monoclinic AlGa$_3$P$_3$As in No. 8; HSE06@PBE; computed min. direct gap: 2.345 eV
α-tin, (111) in-plane biaxial strain of -0.5%; DFT-LDA; a-axis lattice constant: 6.463 angstrom; density: 5.841 g/cm³; average nearest-neighbor distance: 2.797 angstrom; shortest Sn–neighbor distance in the first coordination shell: 2.797 angstrom; distance from Sn to its farthest first-shell neighbor: 2.803 angstrom; strain perpendicular to the (111) plane: 0.386 % [experimental value: unstrained Sn (diamond cubic, Fd-3m): a = 6.491 Å (phase stable below 13.2 C); unstrained Sn (gray tin, Fd-3m): density 5.765 g/cm³]
orthorhombic CuLiS$_2$ in No. 58, (010) in-plane biaxial strain of -1.5%; vdW-DF2; computed band gap E$_g$: 0.50 eV
orthorhombic Al$_2$GaAs$_3$ in No. 44, -1.2% [100] uniaxial strain; DFT (PBEsol); distance from Ga to its farthest first-shell neighbor: 2.465 angstrom; mean transverse strain ε$_{trans}$: 0.303 %
orthorhombic CuNi$_2$Rh in No. 65; DFT-LDA (remark: doubtful); magnetic moment: 0.08 Bohr magnetons per atom
orthorhombic MoTi in No. 65, +3% uniaxial deformation along [001], cell otherwise fixed; DFT (PBE); average DOS within approximately ±0.2 eV of the Fermi level: 1.389 states/eV per atom; average v$_F$: 3.959 10⁵ m/s; elastic strain energy: 11.28 meV/atom; uniaxial stress σ (positive in tension): 6.559 GPa
rhombohedral EuSr$_3$Si$_8$ in No. 155; r2SCAN meta-GGA; enthalpy of formation: -0.44 eV atom⁻¹
orthorhombic HfZr$_2$TiSi$_4$ in No. 25; r2SCAN meta-GGA; computed band gap E$_g$: 0.00 eV
monoclinic LiInO in No. 12; DFT (PBE); mean distance between the lithium site and the 2 closest atoms: 1.897 angstrom
hexagonal AlBNP in No. 187, -1.5% [11$\bar{2}$0] uniaxial strain; PBE+D3(BJ); cell volume per atom: 13.9 Å³ per atom
monoclinic Nb$_3$Hf$_5$N$_8$ in No. 10, -0.5% [100] uniaxial strain; DFT (PBE); average DOS within approximately ±0.4 eV of the Fermi level: 0.321 states/eV per atom; elastic strain energy: 0.311 meV/atom; uniaxial stress σ (positive in tension): -1.649 GPa
monoclinic MoHfS$_3$ in No. 11; DFT (PBEsol); mean distance between the hafnium site and the 6 closest atoms: 2.533 angstrom
BiI3 in P-3, +1.2% biaxial strain in the (0001) plane; PET-OMAD-S+D3(BJ) (machine-learned potential); elastic strain energy: 0.965 meV/atom; average in-plane normal stress (+ tensile, − compressive): 0.305 GPa
rhombohedral Cs$_2$Rb$_2$PBr in No. 166, at the lattice parameters of Rb$_2$Cs$_2$PCl; DFT (PBE); C$_{44}$: 4.62 GPa; Poisson's ratio (Voigt–Reuss–Hill average): 0.315; v$_L$ (polycrystal): 2.240 km s⁻¹; polycrystalline transverse sound velocity: 1.163 km s⁻¹; Debye characteristic temperature from elastic data: 106.4 K
rhombohedral GeSi$_3$C$_4$ in No. 160; DFT (PBEsol); cell volume per atom: 10.9 Å³ per atom
trigonal PbSi$_3$C$_2$Ge$_2$ in No. 156; r2SCAN meta-GGA (remark: doubtful: it includes the strain energy of another functional's geometry); enthalpy of formation: 0.30 eV atom⁻¹